Computed values

Task: estimate the PBEsol+D3 result for a two-dimensional (2D) nanosheet of ordered Bi2Se0.5Te2.5 (uniaxial strain of +1% parallel to the shortest primitive vector) (remark: doubtful).
Answer: electron affinity 4.80 eV

Task: estimate the SevenNet-0 (machine-learned potential) result for RhCoAl2 (P4/mmm).
Answer: lowest optical phonon at the zone centre (negative if imaginary) 121.0 cm⁻¹

Q: What does MACE-MPA-0 (machine-learned potential) give for ordered Cd0.25Mg0.75Se0.25Te0.75 (Pmm2)?
A: The shear modulus (Hill average) is 12.73 GPa, the Young's modulus (Hill average) is 34.15 GPa, the Poisson's ratio (Hill average) is 0.342, the longitudinal speed of sound in a polycrystal is 3.611 km/s, the transverse speed of sound in a polycrystal is 1.771 km/s and the elastic Debye temperature is 184.4 K.

Task: estimate the PW91 result for Mg3PAs (Pmm2) (remark: doubtful).
Answer: hole mass (harmonic mean over directions) 0.351 m_e

Task: estimate the PET-OMat-S (machine-learned potential) result for BiTe (P63/mmc) (wurtzite-type initial configuration) (remark: doubtful: it includes the strain energy of another functional's geometry).
Answer: energy relative to the P-3m1 structure 263.5 meV/atom

Task: estimate the PBE result for SrCu2O3 (Cmmm).
Answer: density of states within about 0.2 eV of the Fermi level 0.318 states/eV per atom

Task: estimate the PBEsol result for MnFeIn4O8 (F-43m) (+1% biaxial strain in the (001) plane) (remark: not the ground state).
Answer: largest spin moment on one atom 4.392 μB, energy relative to the unstrained cell 1.307 meV/atom and mean in-plane stress, positive in tension 1.730 GPa

Q: What does PBEsol give for Ag2Cd (I4/mmm) (+0.75% biaxial strain in the (001) plane) (remark: without LO-TO splitting)?
A: The highest zone-center phonon is 137 cm⁻¹.

Task: estimate the PBE result for ordered Na0.75Li0.25FeSe2 (P1).
Answer: density 3.707 g/cm³, mean distance to the nearest neighbour 2.464 Å, lattice constant a 6.734 Å, lattice constant b 7.000 Å, lattice constant c 8.849 Å and mean distance from the Se site to its first shell of neighbours 2.428 Å

Q: What does AM05 give for Zn3SeTe2 (P3m1)?
A: The bulk modulus is 51 GPa.

Task: estimate the PBEsol result for ordered In0.5Ga0.5P (Pmmn).
Answer: formation energy 0.01 eV per atom

Task: estimate the PET-OMat-S (machine-learned potential) result for W2CrO9 (P4/mmm).
Answer: elastic constant C44 59.33 GPa, Poisson's ratio (Hill average) 0.218, longitudinal speed of sound in a polycrystal 7.294 km/s, transverse speed of sound in a polycrystal 4.380 km/s and elastic Debye temperature 597.9 K